First-principles data

Within DFT-LDA, the (10-10) surface of Cs2PbCl6 (space group P-3m1) (12.6 Å film) is found to have a calculated electronic band gap of 1.45 eV.
the (112̄0) rhombohedral Ti₂V₂CN₃ surface (space group R3̄m) (5.9 Å thin film) was studied in r2SCAN meta-GGA, where its DOS near EF (about ±0.2 eV) equals 0.466 states/eV per atom.
Within HISS, the (101) surface of VWSn (space group I4/mmm) (9.4 Å film) is found to have a workfunction of 3.76 eV.
Within DFT (PBEsol), a neutral Pt-on-Sc antisite in ScPt2Zn (space group I-4m2) (36-atom cell) is found to have a DOS near EF (about ±0.4 eV) of 0.410 states/eV per atom.
rhombohedral AuBi₂Te (space group R3̄m) was studied in PET-OMat-S (machine-learned potential), where its lowest zone-center optical phonon frequency (negative if imaginary) equals 58.77 1/cm.
W2MoVO8 (space group Cmmm) was studied in DFT (PBEsol) (remark: doubtful), where its cell volume per atom equals 10.7 Å^3/atom.
Within DFT (PBEsol), Co3PdNi2 (space group P4/mmm) is found to have a formation energy per atom of 0.07 eV atom⁻¹.
Within PBEsol+DMFT, a neutral Y vacancy defect in hexagonal YVN₂ (space group P6₃/mmc) (32 atoms/cell) is found to have a largest long-lived d-shell local moment in the paramagnetic state of 0.254 μB and a max. d-shell μ_inst of 1.729 μB.
Within r2SCAN+SOC, tetragonal Y₂Ir₄GeSi₃ (space group P4̄m2) is found to have a DOS near EF (about ±0.4 eV) of 0.419 states/eV per atom.
SrCaSe3S (space group Aem2) was studied in HSE06 hybrid DFT, where its calculated electronic band gap equals 1.53 eV.
Within HSE06 hybrid DFT, tetragonal TaW₆Mo (space group P4/mmm) is found to have a DOS near EF (about ±0.4 eV) of 0.304 states/eV per atom.
A substitutional H impurity at the O site in orthorhombic CuBiO₂ (space group Immm) (substituted fraction x = 1/16) was studied in r2SCAN+rVV10, where its substitutional energy equals 3.51 eV.